Simulation summary

Q: What does RPBE at r2SCAN's lattice give for the carbon interstitial complexed with the fluorine interstitial (C$_\text{i}$–F$_\text{i}$) in Si (Cs geometry, charge q = 0)?
A: The length of the F–Si bond at the defect center in a supercell of 64 lattice sites with single-k-point sampling is 1.684 angstrom and the average distance between the defect C and its 2 neighbouring Si atoms in a supercell of 64 lattice sites sampled at a single k-point is 1.818 angstrom.